Cl-saturated Ge(111) (one Cl bonded to each top Ge atom) after 6.4 Cl per nm² has been adsorbed, removal of one surface atom as GeCl3(g), surface unit cell of 1.25 nm² by RPBE//r2SCAN+rVV10 (remark: not checked against measurements; a rebuilt layer, which a real surface needn't reach; an upper bound) → removal energy of the most easily removed site found, with surface species providing any ligands 1.23 eV
pristine p(2×2)-reconstructed Si0.5Ge0.5(100) slab with tilted dimers after O adsorption at 6.5 per nm², removal of one surface atom as Si(g), surface unit cell of 1.23 nm² by rev-vdW-DF2//r2SCAN+rVV10 (remark: not checked against measurements; a rebuilt layer, which a real surface needn't reach; an upper bound; one random arrangement of the alloy) → removal energy of the most easily removed site found, with surface species providing any ligands 5.76 eV
originally bare rutile-type GeO2(110) slab with 3.7 O nm⁻² removed and 2 F added in place of each, removal of one surface atom as GeF4(g), surface unit cell of 1.07 nm² by rev-vdW-DF2//r2SCAN+rVV10 (remark: not checked against measurements; an upper bound; sensitive to the slab's thickness) → removal energy of the most easily removed site found, with surface species providing any ligands 2.96 eV
initially unpassivated rhodium (100) surface with hydrogen adsorbed to an areal density of 20.9 atoms/nm², removal of one surface atom as Rh(g), surface unit cell of 1.15 nm² by rev-vdW-DF2//r2SCAN+rVV10 (remark: not checked against measurements; an upper bound; r2SCAN+rVV10's magnetism here may be an artefact) → removal energy of the most easily removed site found, with surface species providing any ligands 7.78 eV
initially bare a-Al2O3 with 7.2 HCl adsorbed per nm², removal of one surface atom as AlCl3(g), surface unit cell of 1.11 nm² by rev-vdW-DF2//r2SCAN+rVV10 (remark: not checked against measurements; a rebuilt layer, which a real surface needn't reach; an upper bound; one patch of a glass that a learned potential made) → removal energy of the most easily removed site found, with surface species providing any ligands 4.11 eV
SrO-terminated (001) face of tetragonal SrTiO3, bare to begin with, after each of 2.5 O per nm² is replaced by 2 F, removal of one surface atom as SrF2(g), surface unit cell of 1.21 nm² by RPBE//r2SCAN+rVV10 (remark: not checked against measurements; an upper bound) → removal energy of the most easily removed site found, with surface species providing any ligands 2.70 eV
initially bare hexagonal La2O3(0001), after adsorbing 7.5 HBr per nm², removal of one surface atom as H2O(g), 1.20 nm² cell by RPBE//r2SCAN+rVV10 (remark: not checked against measurements; a rebuilt layer, which a real surface needn't reach; an upper bound) → removal energy of the most easily removed site found, with surface species providing any ligands 1.29 eV
initially bare Au(100), after adsorbing 0.7 Cl per nm², removal of one surface atom as Au(g), 1.34 nm² cell by r2SCAN+rVV10 (remark: not checked against measurements; an upper bound) → removal energy of the most easily removed site found, with surface species providing any ligands 4.23 eV
originally pristine α-quartz SiO2(0001) siloxane surface that has adsorbed 2.8 HF per square nanometer, removal of one surface atom as H2O(g), surface unit cell of 1.44 nm² by rev-vdW-DF2//r2SCAN+rVV10 (remark: not checked against measurements; a rebuilt layer, which a real surface needn't reach; an upper bound) → removal energy of the most easily removed site found, with surface species providing any ligands 1.90 eV
Si(111)(2×2) + 11.7 F/nm², adsorbed on the bare adatom–rest-atom surface, removal of one surface atom as SiF2(g), surface unit cell of 1.53 nm² by RPBE//r2SCAN+rVV10 (remark: not checked against measurements; a rebuilt layer, which a real surface needn't reach; an upper bound) → removal energy of the most easily removed site found, with surface species providing any ligands 1.49 eV
F-covered (7.7 per nm²) rearranged C54-TiSi2(001), starting from the bare surface, removal of one surface atom as SiF4(g), surface unit cell of 1.57 nm² by RPBE//r2SCAN+rVV10 (remark: not checked against measurements; a rebuilt layer, which a real surface needn't reach; an upper bound) → removal energy of the most easily removed site found, with surface species providing any ligands -0.39 eV
bare GaAs(110) following hydrogen adsorption, 8.9 × 10¹⁴ cm⁻² H added, removal of one surface atom as GaH(g), surface unit cell of 1.35 nm² by RPBE//r2SCAN+rVV10 (remark: not checked against measurements; an upper bound) → removal energy of the most easily removed site found, with surface species providing any ligands 3.19 eV
initially bare rutile SnO2(110), after adsorbing 7.0 HF per nm², removal of one surface atom as SnF4(g), 1.29 nm² cell by RPBE//r2SCAN+rVV10 (remark: not checked against measurements; an upper bound; sensitive to the slab's thickness) → removal energy of the most easily removed site found, with surface species providing any ligands 2.38 eV
initially unpassivated molybdenum (211) surface with sulfur adsorbed to an areal density of 6.2 atoms/nm², removal of one surface atom as Mo(g), surface unit cell of 0.97 nm² by rev-vdW-DF2//r2SCAN+rVV10 (remark: not checked against measurements; an upper bound; r2SCAN+rVV10's magnetism here may be an artefact) → removal energy of the most easily removed site found, with surface species providing any ligands 7.12 eV
initially bare InP(110), after adsorbing 10.9 H per nm², removal of one surface atom as InH3(g), 1.47 nm² cell by RPBE//r2SCAN+rVV10 (remark: not checked against measurements; a rebuilt layer, which a real surface needn't reach; an upper bound) → removal energy of the most easily removed site found, with surface species providing any ligands 1.82 eV
initially unpassivated niobium (110) surface with hydrogen adsorbed to an areal density of 19.6 atoms/nm², removal of one surface atom as Nb(g), surface unit cell of 0.92 nm² by RPBE//r2SCAN+rVV10 (remark: not checked against measurements; an upper bound) → removal energy of the most easily removed site found, with surface species providing any ligands 7.81 eV
diamond(111), with one H on each top C atom, after replacing 4.6 H per nm² by Cl, removal of one surface atom as CCl4(g), 0.88 nm² cell by rev-vdW-DF2//r2SCAN+rVV10 (remark: not checked against measurements; an upper bound) → removal energy of the most easily removed site found, with surface species providing any ligands 11.77 eV
GaN(10-10) with one NH2 on each top Ga and one H on each top N, after adsorption of 8.1 HF per nm², removal of one surface atom as NH3(g), surface unit cell of 0.99 nm² by r2SCAN+rVV10 (remark: not checked against measurements; an upper bound) → removal energy of the most easily removed site found, with surface species providing any ligands 0.61 eV
4H-SiC(0001) surface with every top Si atom bearing one H, once 6.1 HCl/nm² have been adsorbed, removal of one surface atom as SiCl4(g), surface unit cell of 0.98 nm² by RPBE//r2SCAN+rVV10 (remark: not checked against measurements; a rebuilt layer, which a real surface needn't reach; an upper bound; on the hexagonally stacked one of this polytype's two terraces) → removal energy of the most easily removed site found, with surface species providing any ligands 0.18 eV
bare In0.5Ga0.5As(110) following chlorine adsorption, 11.0 × 10¹⁴ cm⁻² Cl added, removal of one surface atom as InCl2(g), surface unit cell of 1.46 nm² by r2SCAN+rVV10 (remark: not checked against measurements; a rebuilt layer, which a real surface needn't reach; an upper bound; the alloy is an ordered stand-in) → removal energy of the most easily removed site found, with surface species providing any ligands 3.53 eV
amorphous Si2N2O with 1.7 NH2/nm², 3.4 OH/nm² and 3.4 NH/nm², after uptake of 3.4 HCl/nm², removal of one surface atom as NH3(g), surface unit cell of 1.18 nm² by RPBE//r2SCAN+rVV10 (remark: not checked against measurements; a rebuilt layer, which a real surface needn't reach; an upper bound; one patch of a glass that a learned potential made; the starting surface has a lower form) → removal energy of the most easily removed site found, with surface species providing any ligands 0.80 eV
initially bare ZrN(100), after adsorbing 9.5 Br per nm², removal of one surface atom as ZrBr(g), 0.84 nm² cell by rev-vdW-DF2//r2SCAN+rVV10 (remark: not checked against measurements; an upper bound) → removal energy of the most easily removed site found, with surface species providing any ligands 7.85 eV
F-containing a-HfO2 with 5.0 HF/nm² adsorbed (rearranged structure), removal of one surface atom as H2O(g), surface unit cell of 1.20 nm² by rev-vdW-DF2//r2SCAN+rVV10 (remark: not checked against measurements; a rebuilt layer, which a real surface needn't reach; an upper bound; one patch of a glass that a learned potential made) → removal energy of the most easily removed site found, with surface species providing any ligands 1.27 eV
initially bare Ru(10-10), after adsorbing 6.5 F per nm², removal of one surface atom as RuF5(g), 0.92 nm² cell by r2SCAN+rVV10 (remark: not checked against measurements; an upper bound; its electronic state is in doubt; r2SCAN+rVV10's magnetism here may be an artefact) → removal energy of the most easily removed site found, with surface species providing any ligands 8.45 eV
half-monolayer (2×1)-O structure on W(110), with O in threefold-coordinated hollows, after adsorbing F at an areal density of 14.2 × 10¹⁴ cm⁻², removal of one surface atom as WO2F2(g), surface unit cell of 1.13 nm² by r2SCAN+rVV10 (remark: not checked against measurements; a rebuilt layer, which a real surface needn't reach; an upper bound) → removal energy of the most easily removed site found, with surface species providing any ligands 2.01 eV
β-Si3N4(0001) surface bearing 6.0 NH2 and 6.0 NH per nm², with 4.0 HF per nm² adsorbed, removal of one surface atom as SiF4(g), surface unit cell of 1.50 nm² by HSE06//r2SCAN+rVV10 (remark: not checked against measurements; an upper bound) → removal energy of the most easily removed site found, with surface species providing any ligands 4.95 eV
initially unpassivated silver (111) surface with sulfur adsorbed to an areal density of 13.9 atoms/nm², removal of one surface atom as Ag(g), surface unit cell of 0.86 nm² by r2SCAN+rVV10 (remark: not checked against measurements; a rebuilt layer, which a real surface needn't reach; an upper bound) → removal energy of the most easily removed site found, with surface species providing any ligands 3.14 eV
initially bare a-InGaZnO4 with 12.0 HCl adsorbed per nm², removal of one surface atom as ZnCl2(g), surface unit cell of 1.16 nm² by r2SCAN+rVV10 (remark: not checked against measurements; a rebuilt layer, which a real surface needn't reach; an upper bound; one patch of a glass that a learned potential made) → removal energy of the most easily removed site found, with surface species providing any ligands 2.20 eV
initially clean NbN(100) with 5.2 nm⁻² N exchanged for O, removal of one surface atom as NO(g), surface unit cell of 0.78 nm² by RPBE//r2SCAN+rVV10 (remark: not checked against measurements; an upper bound; the slab may be too thin) → removal energy of the most easily removed site found, with surface species providing any ligands 7.31 eV
initially clean Cu2O(111) with 9.7 adsorbed HBr molecules per nm², removal of one surface atom as CuBr(g), surface unit cell of 1.24 nm² by HSE06//r2SCAN+rVV10 (remark: not checked against measurements; a rebuilt layer, which a real surface needn't reach; an upper bound) → removal energy of the most easily removed site found, with surface species providing any ligands 1.94 eV
initially unpassivated iridium (100) surface with chlorine adsorbed to an areal density of 10.2 atoms/nm², removal of one surface atom as IrCl(g), surface unit cell of 1.18 nm² by RPBE//r2SCAN+rVV10 (remark: not checked against measurements; an upper bound) → removal energy of the most easily removed site found, with surface species providing any ligands 5.06 eV
fluorinated anatase TiO2(101), with 5.2 terminal F and 5.2 bridging F per nm², after adsorbing 0.9 HF per nm², removal of one surface atom as TiF4(g), 1.16 nm² cell by rev-vdW-DF2//r2SCAN+rVV10 (remark: not checked against measurements; an upper bound) → removal energy of the most easily removed site found, with surface species providing any ligands 1.57 eV